compound & symmetry & case & method & remark & result \\
\hline
MgO & Fm-3m & N on O's site next to a vacancy of Mg, charge +1, spin 1, about Cs symmetry, nucleus: Mg with 6 O at 2.03 to 2.26 Å, 2.81 Å from the atom with the most spin, mean of 2 alike & HSE06 & the isotropic part lacks core polarization & isotropic ²⁵Mg hyperfine coupling a -1.12 MHz; axial ²⁵Mg hyperfine coupling b (A∥ = a + 2b) -0.28 MHz \\
amorphous In-Ga mixed oxide with a molar In-to-Ga ratio of 2:1 & - & In atom (bonded to 5 O; 3.62 Å from the defect) at an O vacancy holding two H (charge 0; as two H on metals; the missing O was bonded to 2 In and 1 Ga; nearest metals Ga at 1.9 Å, In at 2.0 Å, In at 2.1 Å, In at 3.4 Å and In at 3.8 Å) & r²SCAN & such values missed their lab check, which had only other elements; a learned potential made the glass; the structure isn't a minimum in HSE06; includes a lasting rearrangement of the glass & quadrupole coupling C_Q of ¹¹⁵In 281 MHz; field-gradient asymmetry η 0.31 \\
bare a-HfO$_{2}$ modified by 2:1 F-for-O replacement (5.0/nm²) & - & recoil ejection of HfF5 from the surface, kick along the outward normal to the entire HfF$_{5}$ group with the ligands it shares with neighbours, 1 Hf–F and 4 F–Hf surface bonds, Hf 1.87 Å beneath the top atom, cell area 1.19 nm², 0 K & r2SCAN+rVV10 on r2SCAN geometries & not checked against measurements; a learned potential made the glass & frozen-atom removal energy (to take neutral HfF5 far away with every atom frozen) 13.48 eV \\
amorphous In-Ga mixed oxide with a molar In-to-Ga ratio of 1:5 & - & Ga atom (bonded to 4 O; 3.68 Å from the defect) at interstitial H (charge -1; as H on metal; nearest metals Ga at 1.6 Å, Ga at 2.9 Å, In at 3.4 Å, In at 3.4 Å and Ga at 3.5 Å) & HSE06 on r2SCAN geometries & such values missed their lab check; a learned potential made the glass; usually not the lowest form at this charge & quadrupole coupling C_Q of ⁷¹Ga 13.1 MHz \\
bare α-Al$_{2}$O$_{3}$ (0001) substrate & - & surface Al atom (bonded to 3 O, and to N of the adsorbate; 0.4 Å above the adsorbate-free surface's top heavy atom; one of 3 alike) beside intact adsorbed Al(NMe2)3, adsorbate coverage of 0.73 per nm² & HSE06 ΔSCF on r2SCAN+rVV10 geometries & its lab check passed, but had no case like this; partly dissociated, with a bond stretched by over 18% & core-level Al 2p3/2 binding-energy shift (relative to the substrate's own line) -0.28 eV \\
F penetration into stepped Ir(211) & - & θ_F = 5.5 nm⁻² (4 atoms/cell), least-bound adatom, IS: lowest on-surface minimum, FS: lowest subsurface minimum at depth ≤ 2.15 Å, rest of the adlayer still adsorbed & BEEF-vdW + harmonic transition-state theory on rescaled rev-vdW-DF2 geometries and vibrations & not checked against measurements; the saddle leads to a state with a displaced host atom & log10 of the rate constant in s⁻¹ (200 °C) -37.9; log10 of the rate constant in s⁻¹ (300 °C) -29.2; log10 of the rate constant in s⁻¹ (400 °C) -23.0 \\
surface decomposition of CH$_{3}$C(CH$_{2}$)NH$_{2}$* to CH$_{2}$C(CH$_{2}$)NH$_{2}$* + H* on the Al termination of NiAl(100) & - & - & harmonic transition-state theory on rev-vdW-DF2 & this method missed its lab check on barriers; a much lower path may exist & log10 of the forward rate constant in s⁻¹ (200 °C) 0.7; log10 of the forward rate constant in s⁻¹ (300 °C) 2.9; log10 of the forward rate constant in s⁻¹ (400 °C) 4.5; log10 of the backward rate constant in s⁻¹ (300 °C, per site at unit coverages) 2.9; log10 of the reaction probability per collision from the gas (300 °C) 0.0 \\
polar orthorhombic (Pca21) ZrO$_{2}$ with Gd on 12.5% of the cation sites and compensating vacancies on 3.12% of the O sites & - & epitaxially strained to the (111) plane of the polar phase at 0% biaxial strain, in its own lowest-energy orientation, single Zr$_{28}$Gd$_{4}$O$_{62}$ SQS & r2SCAN+rVV10 & - & volume per cation site 35.00 Å³; mean in-plane stress (positive if tensile) 0.6 GPa \\
InGaZnO$_{4}$ glass & - & reaction Zn-O + NH3 → Zn-NH2 + H-O of one molecule with one Zn-O bond, final state, representative 1.97 Å Zn–O bond, attacked Zn with 5 O neighbours, leaving O with 1 Zn + 3 In neighbours at 92°, 115°, 139° to the bond & r2SCAN+rVV10 & a learned potential made the glass; other bonds change too; the attacked bond doesn't fully break & Bader charge of the attacked Zn 1.25 e; Bader charge of the leaving O -1.32 e; Bader charge of the molecule's N -1.35 e; Bader charge of the transferred H 0.64 e \\
a bilayer of PtSSe (Se-Pt-S from the bottom) on H-MoTe2 in AbA CbA stacking & - & sites lettered from the bottom, anions in capitals, strained to a common lattice & rev-vdW-DF2 & not checked against measurements; sensitive to the choice of valence shells & energy relative to AbA BaC stacking 21.48 meV per unit cell; interlayer spacing between the facing atomic planes 3.277 Å \\
amorphous In-Zn mixed oxide with a molar In-to-Zn ratio of 1:2 & - & O atom (bonded to 1 In and 3 Zn; 2.39 Å from the defect) at an O vacancy holding one H (charge -1; as H on metal; the missing O was bonded to 2 In and 2 Zn; nearest metals In at 1.9 Å, Zn at 2.1 Å, Zn at 2.1 Å, In at 2.2 Å and Zn at 3.5 Å) & r²SCAN & not checked against measurements; a learned potential made the glass; it may ionize in a larger cell; metals trap two of the electrons, and in HSE06 such forms are almost never as stable as charge +1; without the cell's charged background, about 0.2 eV higher per unit of positive charge; with the core hole its sign may differ & initial-state O 1s binding-energy shift (relative to its element's mean in the defect-free film) -0.20 eV; initial-state O 1s binding-energy shift (relative to the same atom without the defect) 0.02 eV \\
aqueous cleavage of the Si-As bond of SiH2(OH)-AsH2 (a cluster model of arsenic-doped silicon) by water (helped by NH3) & - & 3 extra explicit H2O, [etchant] = 1 M, associative pathway & r2SCAN-D4/SMD//B3LYP-D4 & this method missed its lab check & Gibbs energy of the product complex relative to the separated reactants (25 °C) -49.9 kJ/mol \\